DFT results

With r2SCAN+rVV10 on rev-vdW-DF2 geometries, we obtain for an ordered monolayer of the amine C10H6F17N (R-NH2 → RNH2*, R = 1H,1H,2H,2H-perfluorodecyl) on clean molybdenum (110) surface (surface density 2.38 molecules per nm², 1 in each cell) (remark: this kind of calculation missed its lab check; such changes were mostly too negative) a Φ_coated − Φ_uncoated of -1.16 eV.
Calculations on an ordered monolayer of the carboxylic acid C19H38O2 (R-COOH → RCOO* + ½ H2, R = octadecyl) on clean copper (100) surface (surface density 5.26 molecules per nm², 2 in each cell) with optB88-vdW on rev-vdW-DF2 geometries (remark: this kind of calculation missed its lab check; such changes were mostly too negative; noisy by about 0.05 eV) yield a Φ_coated − Φ_uncoated of -0.77 eV.
With BEEF-vdW on rev-vdW-DF2 geometries, we obtain for an ordered monolayer of the carboxylic acid C13H26O2 (R-COOH → RCOO* + ½ H2, R = dodecyl) on clean tungsten (110) surface (surface density 4.72 molecules per nm², 1 in each cell) (remark: this kind of calculation missed its lab check; such changes were mostly too negative) a Φ_coated − Φ_uncoated of -2.10 eV.
Calculations on an ordered monolayer of the phosphonic acid C18H39O3P (R-PO(OH)2 → RPO3H* + H*, R = octadecyl, H* on a surface anion) on adsorbate-free α-Al2O3(0001) (surface density 5.11 molecules per nm², 1 in each cell) with rev-vdW-DF2 (remark: this kind of calculation missed its lab check; such changes were mostly too negative; protons moved, so the layer isn't quite the equation's product; includes a rearrangement of the surface) yield a work function shift ΔΦ on coating (vacuum-level step, excluding band bending) of -0.18 eV.
Calculations on an ordered monolayer of the alkyne C14H26 (R-C≡CH → RCC* + ½ H2, R = dodecyl) on adsorbate-free TiN(100) (surface density 3.74 molecules per nm², 1 in each cell) with optB88-vdW on rev-vdW-DF2 geometries (remark: this kind of calculation missed its lab check; such changes were mostly too negative; noisy by about 0.05 eV) yield a Φ_coated − Φ_uncoated of 0.73 eV.